Relaxed structures from a DFT study of these cases:
- interstitial C in Al8Mo3 (C2/m)
- interstitial C next to a vacancy of Al in Al8Mo3 (C2/m)
- off-center C on Mo's site in Al8Mo3 (C2/m)
- interstitial C next to a vacancy of Mo in Al8Mo3 (C2/m)

They can include metastable forms and reference structures, such as a clean host or a free molecule. Learned potentials proposed many of the starting structures, and made any amorphous part.

A periodic cell (Al159CMo60, net moment 0.7 μB), relaxed in r2SCAN:
220
Lattice="-6.4852 9.0841 9.8463 6.4852 9.0841 -9.8463 -11.8624 9.0841 -9.8419" pbc="T T T"
Mo -6.887 18.161 -16.341
Al -5.035 16.351 -15.176
Al -3.028 14.54 -14.351
Al -7.612 16.351 -14.354
Al -7.608 19.967 -14.352
Mo -1.175 12.721 -13.197
Mo -5.761 14.538 -13.198
Mo -5.761 18.165 -13.198
Al -3.875 12.726 -12.571
Al -8.458 14.542 -12.571
Al -3.871 16.351 -12.562
Al -8.458 18.161 -12.571
Al -8.456 21.783 -12.568
Al -1.987 10.907 -11.606
Al -6.565 12.727 -11.602
Al -1.985 14.533 -11.608
Al -6.566 16.351 -11.602
Al -6.565 19.976 -11.602
Al -4.607 10.909 -10.725
Al -9.191 12.729 -10.724
Al -0.035 12.745 -10.709
Al -4.602 14.546 -10.72
Al -9.192 16.351 -10.722
Al -4.602 18.157 -10.72
Al -9.191 19.974 -10.724
Al -9.191 23.61 -10.733
Mo 1.904 10.88 -9.872
Mo -2.696 16.351 -9.879
Mo -7.277 10.903 -9.842
Mo -2.695 12.725 -9.832
Mo -7.278 14.538 -9.836
Mo -7.278 18.165 -9.836
Mo -7.277 21.799 -9.842
Al -5.359 9.084 -8.958
Al 3.823 9.072 -8.977
Al -9.942 10.903 -8.955
Al -0.776 10.881 -8.97
Al -9.942 21.799 -8.955
Al -9.94 25.435 -8.961
Al -5.347 12.737 -8.948
Al -9.947 14.537 -8.946
Al -0.804 14.588 -8.889
Al -5.344 16.351 -8.931
Al -9.947 18.165 -8.946
Al -5.347 19.966 -8.948
Al -7.976 9.085 -8.076
Al 1.201 9.071 -8.094
Al -12.558 10.893 -8.079
Al -3.395 10.901 -8.077
Al -7.976 12.72 -8.071
Al 1.203 12.656 -8.126
Al -12.567 14.533 -8.061
Al -7.974 16.351 -8.065
Al -12.567 18.17 -8.061
Al -7.976 19.983 -8.071
Al -12.558 21.81 -8.079
Al -7.976 23.618 -8.076
Al -12.555 25.435 -8.083
Al -3.336 14.609 -8.025
Al -3.336 18.094 -8.025
Al -6.093 7.267 -7.11
Al 3.089 7.267 -7.115
Al -10.675 9.081 -7.11
Al -1.506 9.076 -7.116
Al -6.091 10.903 -7.114
Al 3.093 10.877 -7.123
Al -10.679 12.714 -7.107
Al -1.507 12.697 -7.134
Al -6.095 14.531 -7.107
Al -10.685 16.351 -7.102
Al -6.095 18.171 -7.107
Al -10.679 19.989 -7.107
Al -6.091 21.8 -7.114
Al -10.675 23.622 -7.11
Mo -8.79 7.267 -6.491
Mo 0.385 7.267 -6.498
Mo -4.207 9.082 -6.489
Mo -8.791 10.899 -6.488
Mo 0.387 10.872 -6.502
Mo -13.371 12.702 -6.485
Mo -4.2 12.724 -6.49
Mo 0.433 14.408 -6.458
Mo -8.798 14.532 -6.482
Mo -13.405 16.351 -6.479
Mo -8.798 18.17 -6.482
Mo -13.371 20.001 -6.485
Mo -4.2 19.978 -6.49
Mo -8.791 21.803 -6.488
Mo -13.372 23.626 -6.495
Mo -4.276 16.351 -6.388
Al -2.331 14.516 -5.373
Al -2.331 18.186 -5.373
Al -6.937 5.45 -5.331
Al 2.237 5.457 -5.336
Al -2.355 7.267 -5.332
Al -6.937 9.084 -5.331
Al 2.237 9.077 -5.336
Al -11.519 10.893 -5.33
Al -2.356 10.885 -5.339
Al -6.948 12.709 -5.331
Al 2.255 12.662 -5.333
Al -11.526 14.531 -5.328
Al -6.936 16.351 -5.338
Al -11.526 18.171 -5.328
Al -6.948 19.994 -5.331
Al -11.519 21.81 -5.33
Al -0.34 5.457 -4.513
Al -4.933 7.267 -4.506
Al -9.513 9.078 -4.505
Al -0.34 9.077 -4.513
Al -4.933 10.896 -4.51
Al -9.52 12.711 -4.503
Al -0.347 12.661 -4.508
Al -14.1 14.508 -4.496
Al -4.932 14.48 -4.506
Al -9.52 16.351 -4.508
Al -14.1 18.194 -4.496
Al -4.932 18.222 -4.506
Al -9.52 19.992 -4.503
Al -14.093 21.82 -4.506
Al -4.933 21.807 -4.51
Al -0.356 16.351 -4.44
Mo 1.514 7.267 -3.353
Mo -7.66 10.897 -3.35
Mo -3.072 12.708 -3.367
Mo -7.664 14.53 -3.354
Mo 1.514 14.517 -3.36
Mo -12.255 16.351 -3.354
Mo -3.036 16.351 -3.434
Mo -7.664 18.173 -3.354
Mo -3.072 19.995 -3.367
Mo 1.515 3.648 -3.348
Mo -3.079 5.457 -3.348
Mo -7.657 7.267 -3.35
Mo -3.079 9.078 -3.348
Mo 1.515 10.886 -3.348
Mo -12.246 12.711 -3.348
Mo -12.246 19.991 -3.348
Al -5.78 16.351 -2.766
Al -1.189 3.652 -2.722
Al -5.775 5.454 -2.723
Al -1.188 7.267 -2.73
Al -5.775 9.08 -2.723
Al -10.36 10.893 -2.724
Al -1.189 10.882 -2.722
Al -5.781 12.704 -2.711
Al -10.362 14.53 -2.727
Al -1.176 14.5 -2.734
Al -14.944 16.351 -2.724
Al -10.362 18.173 -2.727
Al -1.176 18.203 -2.734
Al -14.941 20.004 -2.722
Al -5.781 19.999 -2.711
Al 0.708 1.831 -1.764
Al -3.892 3.637 -1.772
Al 0.703 5.458 -1.76
Al -3.897 7.267 -1.757
Al -8.471 9.086 -1.762
Al 0.703 9.077 -1.76
Al -3.892 10.898 -1.772
Al -8.472 12.711 -1.759
Al 0.708 12.704 -1.764
Al -13.055 14.53 -1.762
Al -3.87 14.544 -1.801
Al -8.481 16.351 -1.775
Al 0.732 16.351 -1.766
Al -13.055 18.173 -1.762
Al -3.87 18.159 -1.801
Al -1.919 1.819 -0.892
Al -1.924 5.458 -0.877
Al -6.518 7.267 -0.859
Al -1.924 9.077 -0.877
Al -6.52 10.874 -0.862
Al -11.093 12.71 -0.878
Al -1.919 12.715 -0.892
Al -6.501 14.547 -0.902
Al -11.096 16.351 -0.887
Al -1.904 16.351 -0.917
Al -15.676 18.177 -0.887
Al -6.501 18.156 -0.902
Mo -0.003 3.636 0.002
Mo -4.584 5.442 0.011
Mo -0.007 7.267 0.013
Mo -4.584 9.092 0.011
Mo -9.18 10.894 0.014
Mo -0.003 10.898 0.002
Mo -4.581 12.738 -0.025
Mo -9.177 14.538 -0.002
Mo 0.002 14.535 -0.013
Mo -13.763 16.351 -0.001
Mo -4.58 16.351 -0.028
Mo -9.177 18.165 -0.002
Al -2.662 3.623 0.883
Al -2.675 7.267 0.906
Al -2.662 10.911 0.883
Al -7.262 12.738 0.876
Al -11.845 14.534 0.889
Al -2.662 14.547 0.87
Al -7.26 16.351 0.881
Al -7.289 9.031 0.958
Al -5.266 7.267 1.745
Al -5.282 10.962 1.72
Al -9.88 12.718 1.769
Al -5.285 14.548 1.753
Al -9.88 16.351 1.768
Al -3.401 5.399 2.743
Al -3.401 9.135 2.743
Al -7.992 10.922 2.712
Al -3.393 12.741 2.723
Al -7.991 14.542 2.73
Mo -6.099 12.747 3.344
Mo -6.052 9.21 3.388
Mo -10.692 14.536 3.357
C -6.25 7.267 3.456
Al -4.222 7.267 4.538
Al -4.23 10.956 4.513
Al -8.841 12.734 4.508
Al -6.832 10.957 5.339
Mo -4.971 9.102 6.487
Mo -6.483 9.084 9.833

A periodic cell (Al159CMo60), relaxed in r2SCAN:
220
Lattice="-6.4852 9.0841 9.8463 6.4852 9.0841 -9.8463 -11.8624 9.0841 -9.8419" pbc="T T T"
Mo -6.888 18.162 -16.339
Al -5.033 16.354 -15.182
Al -3.027 14.538 -14.356
Al -7.61 16.349 -14.36
Al -7.6 19.96 -14.355
Mo -1.175 12.724 -13.194
Mo -5.753 14.538 -13.196
Mo -5.756 18.163 -13.194
Al -3.871 12.724 -12.579
Al -8.455 14.537 -12.579
Al -3.868 16.351 -12.577
Al -8.453 18.157 -12.573
Al -8.454 21.79 -12.588
Al -1.991 10.909 -11.609
Al -6.574 12.724 -11.609
Al -1.985 14.538 -11.602
Al -6.568 16.349 -11.606
Al -6.565 19.98 -11.608
Al -9.199 23.622 -10.751
Al -4.608 10.906 -10.729
Al -9.19 12.721 -10.728
Al -0.013 12.724 -10.724
Al -4.597 14.538 -10.72
Al -9.188 16.347 -10.724
Al -4.6 18.165 -10.722
Al -9.188 19.977 -10.727
Mo -7.28 21.801 -9.851
Mo -2.69 9.085 -9.847
Mo -7.266 10.909 -9.836
Mo 1.899 10.897 -9.847
Mo -11.859 12.718 -9.843
Mo -2.678 12.723 -9.821
Mo -7.261 14.539 -9.828
Mo -11.858 16.347 -9.836
Mo -2.675 16.352 -9.817
Mo -7.268 18.164 -9.835
Al -5.362 9.082 -8.96
Al 3.82 9.077 -8.971
Al -9.943 10.904 -8.959
Al -0.765 10.886 -8.968
Al -9.943 18.164 -8.95
Al -5.356 19.988 -8.953
Al -9.946 21.808 -8.965
Al -9.944 25.438 -8.973
Al -5.351 12.725 -8.945
Al -9.942 14.534 -8.949
Al -0.754 14.54 -8.948
Al -5.342 16.349 -8.936
Al -7.982 9.084 -8.083
Al 1.199 9.073 -8.088
Al -12.563 10.897 -8.082
Al -3.41 10.892 -8.085
Al -7.979 12.719 -8.072
Al 1.215 12.713 -8.077
Al -12.565 14.531 -8.069
Al -3.372 14.546 -8.051
Al -7.975 16.351 -8.068
Al -12.569 18.169 -8.075
Al -3.4 18.173 -8.069
Al -7.978 19.988 -8.076
Al -12.565 21.813 -8.094
Al -7.98 23.622 -8.084
Al -12.561 25.436 -8.091
Al -1.501 12.68 -7.156
Al -6.095 7.267 -7.114
Al 3.085 7.267 -7.121
Al -10.677 9.081 -7.12
Al -1.505 9.077 -7.12
Al -6.089 10.899 -7.109
Al 3.092 10.878 -7.139
Al -10.678 12.716 -7.109
Al -6.076 14.535 -7.092
Al -10.68 16.35 -7.106
Al -1.445 16.391 -7.09
Al -6.084 18.173 -7.101
Al -10.68 19.99 -7.113
Al -6.094 21.808 -7.111
Al -10.677 23.625 -7.114
Mo -8.792 7.267 -6.494
Mo 0.384 7.272 -6.492
Mo -4.204 9.084 -6.488
Mo -8.789 10.9 -6.488
Mo 0.39 10.889 -6.496
Mo -13.382 12.708 -6.486
Mo -4.175 12.719 -6.467
Mo -8.783 14.535 -6.483
Mo -13.376 16.353 -6.485
Mo -8.786 18.17 -6.487
Mo -13.371 19.998 -6.495
Mo -4.203 19.991 -6.485
Mo -8.793 21.807 -6.495
Mo -13.372 23.625 -6.501
Mo 0.379 14.495 -6.412
Mo -4.151 16.352 -6.414
Al -6.936 5.454 -5.331
Al 2.239 5.455 -5.338
Al -2.349 7.268 -5.332
Al -6.937 9.08 -5.332
Al 2.242 9.076 -5.338
Al -11.518 10.893 -5.335
Al -2.366 10.866 -5.33
Al 2.278 12.64 -5.348
Al -6.947 12.705 -5.327
Al -11.531 14.532 -5.331
Al -2.343 14.527 -5.297
Al -6.951 16.357 -5.324
Al -11.528 18.175 -5.334
Al -2.333 18.215 -5.348
Al -6.94 19.996 -5.329
Al -11.52 21.809 -5.337
Al -0.336 5.454 -4.513
Al -4.928 7.265 -4.507
Al -9.512 9.081 -4.509
Al -0.343 9.08 -4.507
Al -4.936 10.884 -4.499
Al -0.34 12.53 -4.493
Al -9.521 12.715 -4.507
Al -14.121 14.544 -4.514
Al -4.957 14.494 -4.498
C -0.401 14.649 -4.545
Al -9.526 16.354 -4.506
Al -14.11 18.177 -4.513
Al -4.937 18.217 -4.496
Al -9.518 19.99 -4.51
Al -14.094 21.811 -4.514
Al -4.925 21.809 -4.507
Mo 1.52 3.646 -3.355
Mo -3.072 5.452 -3.352
Mo 1.519 7.268 -3.353
Mo -7.662 10.895 -3.35
Mo 1.51 10.89 -3.354
Mo -12.249 12.713 -3.354
Mo -7.663 14.531 -3.355
Mo 1.496 14.501 -3.444
Mo -12.252 16.354 -3.358
Mo -3.2 16.354 -3.385
Mo -7.668 18.177 -3.354
Mo -12.241 19.995 -3.352
Mo -3.081 19.991 -3.368
Mo -7.659 7.266 -3.347
Mo -3.073 9.072 -3.35
Mo -3.105 12.69 -3.349
Al -1.14 18.069 -2.866
Al -1.25 14.617 -2.762
Al -1.184 3.634 -2.74
Al -5.769 5.452 -2.724
Al -1.183 7.263 -2.732
Al -5.773 9.076 -2.723
Al -10.357 10.896 -2.728
Al -1.202 10.868 -2.673
Al -5.782 12.701 -2.715
Al -10.365 14.534 -2.733
Al -14.962 16.36 -2.749
Al -5.791 16.362 -2.732
Al -10.364 18.175 -2.732
Al -14.943 19.999 -2.732
Al -5.777 19.999 -2.718
Al 0.688 1.821 -1.777
Al -3.872 3.631 -1.764
Al 0.703 5.451 -1.767
Al -3.885 7.263 -1.761
Al -8.468 9.08 -1.756
Al 0.707 9.072 -1.759
Al -3.893 10.888 -1.761
Al -8.478 12.716 -1.768
Al 0.732 12.716 -1.767
Al -13.068 14.537 -1.776
Al -3.9 14.532 -1.772
Al -8.484 16.354 -1.775
Al 0.74 16.368 -1.81
Al -13.066 18.174 -1.773
Al -3.884 18.177 -1.777
Al -1.905 1.779 -0.923
Al -1.915 5.451 -0.885
Al -6.497 7.268 -0.874
Al -1.924 9.06 -0.87
Al -6.508 10.899 -0.881
Al -11.095 12.719 -0.888
Al -1.916 12.732 -0.912
Al -6.512 14.539 -0.891
Al -11.099 16.353 -0.891
Al -1.922 16.385 -0.924
Al -15.68 18.182 -0.897
Al -6.508 18.166 -0.891
Mo -4.58 5.453 0.001
Mo -4.585 9.081 0.004
Mo -9.175 10.903 0.004
Mo 0 10.901 -0.009
Mo -4.588 12.723 -0.007
Mo -9.178 14.537 -0.003
Mo -0.012 14.548 -0.046
Mo -13.763 16.353 -0.005
Mo -4.593 16.354 -0.008
Mo -18.34 18.167 0.002
Al -2.663 3.627 0.879
Al -2.676 7.256 0.901
Al -7.244 9.098 0.896
Al -2.665 10.91 0.879
Al -7.255 12.729 0.884
Al -11.846 14.537 0.885
Al -2.67 14.549 0.863
Al -7.259 16.351 0.884
Al -5.293 7.273 1.808
Al -5.279 10.92 1.763
Al -9.876 12.723 1.77
Al -5.288 14.542 1.762
Al -9.88 16.351 1.767
Al -3.403 9.091 2.727
Al -7.982 10.922 2.723
Al -3.396 12.732 2.721
Al -7.99 14.539 2.736
Al -3.403 5.457 2.76
Mo -6.083 9.147 3.331
Mo -6.098 12.738 3.351
Mo -10.692 14.538 3.355
Al -4.355 7.352 4.531
Al -4.238 10.924 4.504
Al -8.829 12.723 4.515
Al -6.812 10.906 5.325
Mo -4.944 9.128 6.496

A periodic cell (Al159CMo60), relaxed in r2SCAN:
220
Lattice="-6.4852 9.0841 9.8463 6.4852 9.0841 -9.8463 -11.8624 9.0841 -9.8419" pbc="T T T"
Mo -6.886 18.16 -16.343
Al -5.033 16.351 -15.18
Al -3.026 14.538 -14.354
Al -7.61 16.351 -14.358
Al -7.605 19.967 -14.357
Mo -1.176 12.727 -13.192
Mo -5.755 14.539 -13.193
Mo -5.755 18.163 -13.193
Al -3.871 12.724 -12.575
Al -8.457 14.541 -12.573
Al -3.869 16.351 -12.576
Al -8.457 18.162 -12.573
Al -8.457 21.789 -12.581
Al -1.988 10.904 -11.611
Al -6.573 12.72 -11.612
Al -1.983 14.538 -11.596
Al -6.572 16.351 -11.606
Al -6.573 19.982 -11.612
Al -9.196 23.618 -10.755
Al -4.607 10.897 -10.735
Al -9.191 12.723 -10.729
Al -0.017 12.727 -10.718
Al -4.604 14.538 -10.724
Al -9.192 16.351 -10.725
Al -4.604 18.165 -10.724
Al -9.191 19.98 -10.729
Mo 1.9 10.895 -9.85
Mo -7.272 10.902 -9.845
Mo -2.684 12.718 -9.833
Mo -7.273 14.533 -9.838
Mo -11.862 16.351 -9.835
Mo -2.672 16.351 -9.808
Mo -7.273 18.17 -9.838
Mo -7.272 21.801 -9.845
Al -5.36 9.079 -8.961
Al 3.82 9.069 -8.978
Al -9.943 10.895 -8.964
Al -0.763 10.881 -8.967
Al -5.361 12.708 -8.958
Al -9.946 14.533 -8.951
Al -9.946 18.169 -8.951
Al -5.361 19.994 -8.958
Al -9.943 21.808 -8.964
Al -9.942 25.435 -8.976
Al -0.758 14.53 -8.929
Al -5.364 16.351 -8.943
Al -7.981 9.08 -8.084
Al 1.199 9.076 -8.084
Al -12.563 10.89 -8.088
Al -3.392 10.89 -8.08
Al -7.985 12.712 -8.078
Al 1.215 12.705 -8.066
Al -12.565 14.53 -8.069
Al -3.433 14.535 -8.086
Al -7.984 16.351 -8.071
Al -12.565 18.172 -8.069
Al -3.433 18.168 -8.086
Al -7.985 19.99 -8.078
Al -12.563 21.813 -8.088
Al -7.981 23.623 -8.084
Al -12.558 25.435 -8.091
Al -1.486 12.688 -7.154
Al -6.093 7.267 -7.111
Al 3.086 7.267 -7.12
Al -10.675 9.077 -7.117
Al -1.505 9.076 -7.111
Al -6.093 10.891 -7.112
Al 3.092 10.878 -7.131
Al -10.68 12.709 -7.113
Al -6.103 14.524 -7.108
Al -10.681 16.351 -7.108
Al -1.4 16.351 -7.094
Al -6.103 18.179 -7.108
Al -10.68 19.993 -7.113
Al -6.093 21.812 -7.112
Al -10.675 23.625 -7.117
Mo -8.789 7.267 -6.49
Mo 0.384 7.267 -6.491
Mo -4.204 9.083 -6.488
Mo -8.791 10.895 -6.491
Mo 0.386 10.879 -6.492
Mo -13.374 12.703 -6.489
Mo -4.19 12.717 -6.489
Mo -8.792 14.528 -6.487
Mo 0.43 14.478 -6.452
Mo -13.371 16.351 -6.486
Mo -8.792 18.175 -6.487
Mo -13.374 20 -6.489
Mo -4.19 19.986 -6.489
Mo -8.791 21.808 -6.491
Mo -13.371 23.627 -6.496
Mo -4.233 16.351 -6.424
Al -6.935 5.455 -5.327
Al 2.24 5.459 -5.335
Al -2.351 7.267 -5.329
Al -6.935 9.08 -5.327
Al 2.24 9.076 -5.335
Al -11.519 10.891 -5.336
Al -2.341 10.892 -5.33
Al -6.951 12.694 -5.333
Al 2.261 12.659 -5.344
Al -2.35 14.368 -5.331
Al -11.522 14.53 -5.335
Al -6.936 16.351 -5.339
C -2.268 16.351 -5.329
Al -11.522 18.173 -5.335
Al -2.35 18.335 -5.331
Al -6.951 20.008 -5.333
Al -11.519 21.812 -5.336
Al -0.338 5.456 -4.509
Al -4.927 7.267 -4.503
Al -9.511 9.081 -4.508
Al -0.338 9.079 -4.509
Al -4.927 10.894 -4.504
Al -9.519 12.711 -4.507
Al -0.309 12.674 -4.498
Al -14.105 14.536 -4.512
Al -4.976 14.469 -4.496
Al -9.516 16.351 -4.513
Al -14.105 18.167 -4.512
Al -4.976 18.234 -4.496
Al -9.519 19.992 -4.507
Al -14.091 21.82 -4.511
Al -4.927 21.808 -4.504
Mo 1.516 3.649 -3.353
Mo 1.517 7.267 -3.352
Mo 1.516 10.886 -3.353
Mo -12.242 12.711 -3.354
Mo -3.082 12.705 -3.357
Mo -7.658 14.526 -3.359
Mo 1.531 14.485 -3.389
Mo -12.247 16.351 -3.358
Mo -3.143 16.351 -3.424
Mo -7.658 18.177 -3.359
Mo -12.242 19.992 -3.354
Mo -3.082 19.998 -3.357
Mo -3.074 5.454 -3.348
Mo -7.658 7.267 -3.339
Mo -3.074 9.081 -3.348
Mo -7.661 10.892 -3.346
Al -1.146 14.598 -2.826
Al -14.966 16.351 -2.75
Al -1.146 18.105 -2.826
Al -1.188 3.644 -2.719
Al -5.771 5.454 -2.72
Al -1.186 7.267 -2.73
Al -5.771 9.081 -2.72
Al -10.356 10.895 -2.728
Al -1.188 10.89 -2.719
Al -5.775 12.695 -2.707
Al -10.36 14.534 -2.736
Al -5.779 16.351 -2.741
Al -10.36 18.169 -2.736
Al -14.943 19.998 -2.735
Al -5.775 20.007 -2.707
Al 0.712 1.824 -1.77
Al -3.877 3.642 -1.752
Al 0.702 5.456 -1.763
Al -3.886 7.267 -1.754
Al 0.702 9.079 -1.763
Al -3.877 10.893 -1.752
Al -8.473 12.714 -1.765
Al 0.712 12.71 -1.77
Al -13.067 14.535 -1.777
Al -3.878 14.533 -1.776
Al -8.477 16.351 -1.779
Al 0.715 16.351 -1.838
Al -13.067 18.167 -1.777
Al -3.878 18.169 -1.776
Al -8.468 9.08 -1.749
Al -1.906 1.789 -0.915
Al -1.919 5.458 -0.877
Al -6.497 7.267 -0.86
Al -1.919 9.076 -0.877
Al -6.502 10.892 -0.872
Al -11.092 12.722 -0.888
Al -1.906 12.745 -0.915
Al -6.503 14.542 -0.895
Al -11.095 16.351 -0.893
Al -1.91 16.351 -0.931
Al -15.681 18.169 -0.909
Al -6.503 18.16 -0.895
Mo 0.002 3.633 -0.002
Mo -4.585 5.454 0.015
Mo -4.585 9.08 0.015
Mo -9.169 10.901 0.014
Mo 0.002 10.902 -0.002
Mo -4.585 12.724 -0.004
Mo -9.174 14.538 -0.003
Mo 0.004 14.543 -0.024
Mo -13.759 16.351 -0.003
Mo -4.592 16.351 -0.003
Mo -9.174 18.165 -0.003
Al -2.662 3.625 0.881
Al -2.674 7.267 0.905
Al -7.243 9.088 0.918
Al -2.662 10.91 0.881
Al -7.248 12.737 0.88
Al -11.845 14.539 0.885
Al -2.665 14.55 0.868
Al -7.258 16.351 0.885
Al -5.275 7.267 1.83
Al -5.27 10.914 1.781
Al -9.877 12.728 1.766
Al -5.286 14.543 1.763
Al -9.879 16.351 1.768
Al -7.971 10.931 2.692
Al -3.393 12.741 2.716
Al -7.99 14.542 2.735
Al -3.397 5.447 2.754
Al -3.397 9.088 2.754
Mo -6.055 9.141 3.394
Mo -6.1 12.74 3.355
Mo -10.69 14.536 3.358
Al -4.225 10.959 4.502
Al -8.826 12.726 4.517
Al -4.363 7.267 4.557
Al -6.794 10.945 5.348
Mo -4.954 9.134 6.457
Mo -6.481 9.076 9.822

A periodic cell (Al160CMo59), relaxed in r2SCAN:
220
Lattice="-6.4852 9.0841 9.8463 6.4852 9.0841 -9.8463 -11.8624 9.0841 -9.8419" pbc="T T T"
Mo -6.908 18.167 -16.338
Al -5.059 16.366 -15.212
Al -3.033 14.53 -14.361
Al -7.613 16.342 -14.378
Al -7.618 19.993 -14.366
Mo -1.178 12.718 -13.2
Mo -5.767 14.531 -13.201
Mo -5.761 18.169 -13.208
Al -3.881 12.72 -12.58
Al -8.475 14.524 -12.574
Al -3.882 16.349 -12.588
Al -8.466 18.168 -12.588
Al -8.481 21.818 -12.579
Al -1.992 10.903 -11.614
Al -6.591 12.711 -11.619
Al -1.991 14.536 -11.613
Al -6.579 16.35 -11.62
Al -6.582 19.986 -11.622
Al -4.605 10.904 -10.734
Al -9.223 12.679 -10.73
Al -0.027 12.72 -10.731
Al -4.613 14.534 -10.736
Al -9.198 16.349 -10.733
Al -4.611 18.167 -10.739
Al -9.199 19.995 -10.732
Al -9.229 23.656 -10.743
Mo 1.874 10.905 -9.851
Mo -2.685 9.085 -9.843
Mo -7.26 10.894 -9.833
Mo -2.692 12.721 -9.844
Mo -7.279 14.529 -9.846
Mo -2.691 16.352 -9.844
Mo -7.278 18.167 -9.847
Mo -7.27 21.799 -9.847
C -10.752 8.937 -9.357
Al -5.329 9.081 -8.955
Al 3.733 9.092 -8.955
Al -9.939 10.845 -8.954
Al -0.773 10.905 -8.954
Al -5.355 12.719 -8.958
Al -9.947 14.52 -8.961
Al -0.77 14.536 -8.955
Al -5.361 16.351 -8.961
Al -9.947 18.17 -8.959
Al -5.359 19.983 -8.963
Al -9.944 21.828 -8.957
Al -9.798 25.381 -8.893
Al -12.38 25.866 -8.48
Al -12.55 10.741 -8.225
Al 1.182 9.086 -8.062
Al -3.384 10.904 -8.072
Al -7.981 12.71 -8.081
Al 1.202 12.716 -8.071
Al -12.566 14.521 -8.074
Al -3.392 14.538 -8.076
Al -7.986 16.347 -8.082
Al -12.567 18.173 -8.077
Al -3.394 18.167 -8.082
Al -7.988 19.988 -8.083
Al -12.566 21.837 -8.075
Al -7.928 23.6 -8.054
Al -7.898 9.075 -8.031
Al -6.055 7.254 -7.099
Al 3.101 7.274 -7.106
Al -10.598 9.066 -7.115
Al -1.501 9.086 -7.107
Al -6.071 10.91 -7.105
Al 3.084 10.906 -7.089
Al -10.695 12.677 -7.146
Al -1.501 12.724 -7.107
Al -6.092 14.533 -7.115
Al -10.677 16.346 -7.118
Al -1.497 16.349 -7.108
Al -6.095 18.168 -7.116
Al -10.677 19.995 -7.122
Al -6.08 21.79 -7.109
Al -10.704 23.664 -7.14
Mo 0.376 7.264 -6.48
Mo -4.188 9.085 -6.479
Mo -8.768 10.898 -6.483
Mo 0.376 10.908 -6.478
Mo -13.364 12.688 -6.507
Mo -4.198 12.722 -6.488
Mo -8.791 14.526 -6.493
Mo 0.386 14.533 -6.489
Mo -13.367 16.35 -6.487
Mo -4.205 16.354 -6.487
Mo -8.79 18.167 -6.49
Mo -13.368 19.991 -6.486
Mo -4.2 19.98 -6.486
Mo -8.786 21.8 -6.482
Mo -13.358 23.668 -6.507
Mo -8.733 7.246 -6.45
Al -11.538 10.885 -5.363
Al -2.355 18.168 -5.351
Al -6.929 5.441 -5.326
Al 2.236 5.448 -5.326
Al -2.339 7.265 -5.329
Al -6.915 9.085 -5.32
Al 2.233 9.082 -5.337
Al -2.341 10.907 -5.328
Al -6.939 12.718 -5.333
Al 2.226 12.739 -5.314
Al -11.52 14.516 -5.347
Al -2.35 14.536 -5.322
Al -6.944 16.347 -5.338
Al -11.522 18.17 -5.339
Al -6.945 19.986 -5.336
Al -11.52 21.821 -5.348
Al -0.342 5.441 -4.501
Al -4.914 7.264 -4.499
Al -9.504 9.082 -4.51
Al -0.343 9.087 -4.501
Al -4.918 10.906 -4.501
Al -9.52 12.712 -4.521
Al -0.346 12.744 -4.493
Al -14.1 14.537 -4.513
Al -4.933 14.529 -4.51
Al -9.521 16.345 -4.514
Al -0.309 16.326 -4.502
Al -14.099 18.163 -4.501
Al -4.941 18.169 -4.514
Al -9.521 19.989 -4.513
Al -14.093 21.818 -4.525
Al -4.93 21.804 -4.507
Mo -3.077 5.451 -3.355
Mo 1.505 7.267 -3.354
Mo -7.66 10.899 -3.354
Mo 1.505 10.907 -3.355
Mo -12.253 12.718 -3.361
Mo -3.079 12.721 -3.359
Mo -7.666 14.531 -3.358
Mo -12.24 16.348 -3.361
Mo -3.102 16.351 -3.365
Mo -7.667 18.168 -3.359
Mo -12.244 19.986 -3.359
Mo -3.094 19.988 -3.361
Mo 1.497 3.606 -3.343
Mo -7.657 7.268 -3.348
Mo -3.072 9.086 -3.35
Mo 1.499 14.583 -3.338
Al -1.219 18.161 -2.833
Al -1.177 3.617 -2.714
Al -5.775 5.452 -2.723
Al -1.187 7.264 -2.724
Al -5.769 9.086 -2.722
Al -10.365 10.9 -2.74
Al -1.186 10.913 -2.721
Al -5.776 12.716 -2.726
Al -10.363 14.528 -2.738
Al -1.156 14.58 -2.689
Al -14.973 16.368 -2.718
Al -5.785 16.352 -2.733
Al -10.359 18.167 -2.735
Al -14.964 19.974 -2.74
Al -5.783 19.985 -2.731
Al -3.884 3.64 -1.761
Al 0.702 5.439 -1.768
Al -3.879 7.268 -1.759
Al -8.472 9.083 -1.765
Al 0.703 9.089 -1.764
Al -3.876 10.907 -1.759
Al -8.475 12.714 -1.769
Al 0.702 12.752 -1.769
Al -13.078 14.534 -1.778
Al -3.887 14.526 -1.764
Al -8.476 16.348 -1.768
Al -13.031 18.163 -1.763
Al -3.865 18.173 -1.753
Al 0.666 1.663 -1.64
Al 0.622 16.791 -1.311
Al -1.957 1.817 -0.902
Al -1.923 5.442 -0.886
Al -6.506 7.268 -0.883
Al -1.917 9.088 -0.882
Al -6.504 10.901 -0.883
Al -11.096 12.714 -0.892
Al -1.918 12.739 -0.884
Al -6.511 14.532 -0.885
Al -11.084 16.341 -0.887
Al -1.995 16.349 -0.915
Al -6.517 18.169 -0.889
Al -15.599 18.169 -0.843
Mo -0.018 3.622 -0.009
Mo -4.592 5.452 0.005
Mo -0.001 7.261 0
Mo -4.585 9.086 0.006
Mo -9.174 10.898 0.001
Mo 0.001 10.907 0.001
Mo -4.593 12.718 0.004
Mo -9.172 14.529 0.002
Mo -0.015 14.538 -0.009
Mo -13.708 16.337 0.017
Mo -4.615 16.354 -0.007
Al -2.661 3.62 0.895
Al -2.666 7.264 0.892
Al -7.253 9.085 0.894
Al -2.663 10.913 0.891
Al -7.249 12.719 0.89
Al -11.825 14.525 0.889
Al -2.633 14.571 0.899
Al -7.256 16.348 0.891
Al -5.285 7.268 1.777
Al -5.278 10.904 1.777
Al -9.871 12.711 1.769
Al -5.268 14.541 1.776
Al -9.865 16.347 1.776
Al -3.391 5.445 2.739
Al -3.397 9.084 2.743
Al -7.981 10.904 2.734
Al -3.38 12.738 2.736
Al -7.981 14.53 2.736
Mo -6.104 9.088 3.356
Mo -6.093 12.723 3.358
Mo -10.673 14.525 3.364
Al -4.243 7.267 4.538
Al -4.239 10.903 4.521
Al -8.834 12.719 4.518
Al -6.803 10.927 5.334
Mo -4.968 9.083 6.486
